First-principles data

ωB97X-D3(BJ) run on transition structure for formation of WOClF3 and SiCl3F via gas-phase ligand exchange of WOF4 with SiCl4, singlet pathway finished: Si-F distance (forming bond) = 2.14 Å, Si-F Mayer bond order (forming bond) = 0.32